Computed values

Nowotny phase NNb5Si3 by DFT (r2SCAN) -> states at the Fermi level per eV per atom of its element (Nb 4d) 0.54, states at the Fermi level per eV per atom of its element (Si 3p) 0.060, states at the Fermi level per eV per atom of its element (N 2p) 0.076
tetragonal B2OsTa2 (P4/mnc) by DFT (r2SCAN) -> states at the Fermi level per eV per atom of its element (Ta 5d) 0.54, states at the Fermi level per eV per atom of its element (Os 5d) 0.57, states at the Fermi level per eV per atom of its element (B 2p) 0.089
tetragonal MoSnTi2 (P4/mmm) by DFT (r2SCAN) -> states at the Fermi level per eV per atom of its element (Ti 3d) 0.63, states at the Fermi level per eV per atom of its element (Mo 4d) 0.43, states at the Fermi level per eV per atom of its element (Sn 5s) 0.004, states at the Fermi level per eV per atom of its element (Sn 5p) 0.030
tetragonal SSbY (I4/mmm) by DFT (r2SCAN) -> states at the Fermi level per eV per atom of its element (Y 4d) 0.086, states at the Fermi level per eV per atom of its element (Sb 5s) 0.030, states at the Fermi level per eV per atom of its element (Sb 5p) 0.12, states at the Fermi level per eV per atom of its element (S 3p) 0.006
MnSc3Se6 (R3) by DFT (r2SCAN) -> states at the Fermi level per eV per atom of its element (Mn 3d) 0.75, states at the Fermi level per eV per atom of its element (Sc 3d) 0.16, states at the Fermi level per eV per atom of its element (Se 4p) 0.43
orthorhombic FeGaMn (Pnma) by DFT (r2SCAN) -> states at the Fermi level per eV per atom of its element (Mn 3d) 0.42, states at the Fermi level per eV per atom of its element (Fe 3d) 0.46, states at the Fermi level per eV per atom of its element (Ga 4s) 0.025, states at the Fermi level per eV per atom of its element (Ga 4p) 0.21
orthorhombic AgAsSr2 (Amm2) by r2SCAN+rVV10 -> states at the Fermi level per eV per atom of its element (Sr 4d) 0.082, states at the Fermi level per eV per atom of its element (Ag 4d) 0.005, states at the Fermi level per eV per atom of its element (As 4s) 0.001, states at the Fermi level per eV per atom of its element (As 4p) 0.064
Ta4NbRu (Cmmm) by DFT (r2SCAN) -> states at the Fermi level per eV per atom of its element (Ta 5d) 0.52, states at the Fermi level per eV per atom of its element (Nb 4d) 0.93, states at the Fermi level per eV per atom of its element (Ru 4d) 0.27